Calculated properties

formula, case, method, remark, shortest adsorbate-to-substrate Br–Al bond distance [angstrom], longest Ti-Br bond length in the adsorbate [angstrom]
TiBr₄ adsorbed on Al-terminated Al₃Ti(110) precovered with 17.1 H per nm², cell cross-section 1.4 nm^2, rev-vdW-DF2, the search may have missed a lower arrangement of the layer, 2.56, 2.59